DFT results

We ran r²SCAN molecular dynamics on a recoiling Mo atom in MoS2 (2H polytype, bonded to 6 S, 150-atom cell at 0 K, at r2SCAN+rVV10's lattice, kicked along [0.69 0.31 -1 -0.51], 31° from pointing at a bonded neighbour, on a line that passes 1.2 Å from the S atom 2.1 Å ahead) (remark: not checked against measurements; from the kinematics of one head-on collision with a free atom) and found that its threshold H ion energy for any lasting displacement damage is 525 eV, its threshold He ion energy for any lasting displacement damage is 140 eV, its threshold B ion energy for any lasting displacement damage is 59.3 eV, its threshold F ion energy for any lasting displacement damage is 39.1 eV, its threshold Ar ion energy for any lasting displacement damage is 26.0 eV and its threshold As ion energy for any lasting displacement damage is 21.9 eV. We ran r²SCAN molecular dynamics on a recoiling Se atom in WSe2 (2H polytype, bonded to 3 W, 150-atom cell at 0 K, at r2SCAN+rVV10's lattice, kicked along [-0.11 -0.89 1 -0.55], 104° from pointing at a bonded neighbour, on a line that passes 1.2 Å from the Se atom 4.9 Å ahead) (remark: not checked against measurements; may be off, as a trajectory didn't conserve energy well; from the kinematics of one head-on collision with a free atom) and found that its threshold H ion energy for any lasting displacement damage is 229 eV, its threshold He ion energy for any lasting displacement damage is 62.1 eV, its threshold B ion energy for any lasting displacement damage is 26.9 eV, its threshold F ion energy for any lasting displacement damage is 18.2 eV, its threshold Ar ion energy for any lasting displacement damage is 12.8 eV and its threshold As ion energy for any lasting displacement damage is 11.4 eV.